With DFT-r2SCAN, we obtain for an O atom (bonded to 1 In, 2 Ga and 1 Zn; to 1 In, 1 Ga and 1 Zn without the defect; 3.07 Å from the defect) at an O vacancy (charge +2; the missing O was bonded to 1 In, 1 Ga and 2 Zn; nearest metals Zn at 1.6 Å, In at 2.3 Å, Zn at 2.3 Å, Ga at 2.7 Å and In at 3.4 Å) in melt-quenched amorphous InGaZnO₄ (quench rate 270 K/ps) (remark: such values missed their lab check; a learned potential made the glass) a quadrupole coupling C_Q of ¹⁷O of 3.37 MHz and a field-gradient asymmetry η of 0.89.
With HSE06 on r²SCAN geometries, we obtain for an O atom (bonded to 1 In and 2 Zn; 3.39 Å from the defect) at an O vacancy holding two H (charge 0; as two H on metals; the missing O was bonded to 2 In and 1 Ga; nearest metals Ga at 1.8 Å, In at 2.1 Å, Zn at 3.0 Å, In at 3.2 Å and Zn at 3.4 Å) in non-crystalline In–Ga–Zn oxide with [In]:[Ga]:[Zn] = 5:1:6 (remark: such values missed their lab check; a learned potential made the glass; includes a lasting rearrangement of the glass) a quadrupole coupling C_Q of ¹⁷O of 4.67 MHz.
With DFT-r2SCAN, we obtain for an O atom (bonded to 2 In, 1 Ga and 1 Zn; 2.96 Å from the defect) at an O vacancy holding one H (charge +1; as H on metal; the missing O was bonded to 1 Ga and 2 Zn; nearest metals Zn at 1.7 Å, Zn at 1.8 Å, Ga at 2.6 Å, Zn at 3.1 Å and Ga at 3.2 Å) in amorphous In-Ga-Zn oxide (In:Ga:Zn = 1:1:2) (remark: such values missed their lab check; a learned potential made the glass) a quadrupole coupling C_Q of ¹⁷O of 4.38 MHz and a field-gradient asymmetry η of 0.39.
With LAK on r²SCAN geometries, we obtain for an O atom (bonded to 3 In and 1 Zn; 2.75 Å from the defect) at an O vacancy holding two H (charge +2; as one H on metal and a hydroxyl; the missing O was bonded to 3 In and 1 Zn; nearest metals In at 1.9 Å, In at 2.3 Å, Zn at 2.6 Å, In at 2.8 Å and In at 3.4 Å) in non-crystalline In–Ga–Zn oxide with [In]:[Ga]:[Zn] = 10:1:1 (remark: such values missed their lab check; a learned potential made the glass) a quadrupole coupling C_Q of ¹⁷O of 2.16 MHz.
With HSE06 on r²SCAN geometries, we obtain for an O atom (bonded to 1 In, 2 Ga and 1 Zn; 3.18 Å from the defect) at an O vacancy (charge 0; the missing O was bonded to 2 In and 2 Ga; nearest metals In at 1.9 Å, Ga at 2.2 Å, In at 2.3 Å, Ga at 2.4 Å and In at 2.9 Å) in amorphous In-Ga-Zn oxide (In:Ga:Zn = 3:2:1) (remark: such values missed their lab check; a learned potential made the glass) a quadrupole coupling C_Q of ¹⁷O of 3.26 MHz.
With HSE06 on r²SCAN geometries, we obtain for an O atom (bonded to 1 In and 2 Ga; to 2 In and 2 Ga without the defect; 2.31 Å from the defect) at an O vacancy holding one H (charge +1; as H on metal; the missing O was bonded to 1 In and 2 Ga; nearest metals Ga at 1.8 Å, In at 2.0 Å, Ga at 2.7 Å, Ga at 3.0 Å and In at 3.2 Å) in amorphous In-Ga oxide (In:Ga = 1:1) (remark: such values missed their lab check; a learned potential made the glass; the sign means little, as η is near 1) a quadrupole coupling C_Q of ¹⁷O of 3.93 MHz.
With LAK on r²SCAN geometries, we obtain for an O atom (bonded to 3 In and 1 Zn; 2.41 Å from the defect) at interstitial H (charge +1; as a hydroxyl; nearest metals In at 2.6 Å, In at 2.6 Å, Zn at 2.7 Å, Zn at 2.8 Å and Zn at 3.0 Å) in amorphous In-Zn oxide (In:Zn = 2:1) (remark: such values missed their lab check; a learned potential made the glass; includes a lasting rearrangement of the glass) a quadrupole coupling C_Q of ¹⁷O of -1.85 MHz.
With HSE06 on r²SCAN geometries, we obtain for an O atom (bonded to 4 In; 2.94 Å from the defect) at interstitial H (charge -1; as a hydroxyl; nearest metals In at 2.6 Å, In at 2.7 Å, In at 2.8 Å, In at 2.9 Å and In at 2.9 Å) in In-Zn-O in the amorphous phase (In:Zn at. ratio 5:1) (remark: such values missed their lab check; a learned potential made the glass; it may ionize in a larger cell; metals trap two of the electrons, and in HSE06 such forms are almost never as stable as charge +1; includes a lasting rearrangement of the glass) a quadrupole coupling C_Q of ¹⁷O of 2.25 MHz.
With LAK on r²SCAN geometries, we obtain for an O atom (bonded to 2 In and 1 Zn; 3.24 Å from the defect) at an O vacancy holding one H (charge -1; as H on metal; the missing O was bonded to 3 In; nearest metals In at 1.8 Å, In at 2.0 Å, In at 2.5 Å, Zn at 2.6 Å and In at 3.6 Å) in amorphous In-Ga-Zn oxide (In:Ga:Zn = 3:1:1) (remark: such values missed their lab check; a learned potential made the glass; metals trap two of the electrons, and in HSE06 such forms are almost never as stable as charge +1) a quadrupole coupling C_Q of ¹⁷O of -4.47 MHz.
With HSE06 on r²SCAN geometries, we obtain for an O atom (bonded to 3 Ga; 2.87 Å from the defect) at an O vacancy (charge 0; the missing O was bonded to 3 Ga; nearest metals Ga at 1.5 Å, Ga at 1.7 Å, Ga at 2.2 Å, Ga at 3.3 Å and Ga at 3.5 Å) in non-crystalline Ga₂O₃ (remark: such values missed their lab check; a learned potential made the glass) a quadrupole coupling C_Q of ¹⁷O of 5.18 MHz.
With DFT-r2SCAN, we obtain for an O atom (bonded to 1 In and 3 Zn; 2.77 Å from the defect) at an O vacancy holding one H (charge -1; as H on metal; the missing O was bonded to 1 In and 3 Zn; nearest metals Zn at 1.5 Å, Zn at 1.7 Å, Zn at 1.8 Å, Zn at 2.6 Å and Zn at 2.9 Å) in In-Zn-O in the amorphous phase (In:Zn at. ratio 1:3) (remark: such values missed their lab check; a learned potential made the glass; metals trap two of the electrons, and in HSE06 such forms are almost never as stable as charge +1) a quadrupole coupling C_Q of ¹⁷O of 3.01 MHz and a field-gradient asymmetry η of 0.20.
With HSE06 on r²SCAN geometries, we obtain for an O atom (bonded to 2 In and 2 Zn; 3.91 Å from the defect) at interstitial H (charge -1; as H on metal; nearest metals In at 1.9 Å, In at 1.9 Å, Ga at 2.8 Å, Ga at 2.9 Å and In at 3.2 Å) in non-crystalline In–Ga–Zn oxide with [In]:[Ga]:[Zn] = 4:2:3 (remark: such values missed their lab check; a learned potential made the glass; usually not the lowest form at this charge) a quadrupole coupling C_Q of ¹⁷O of -1.04 MHz.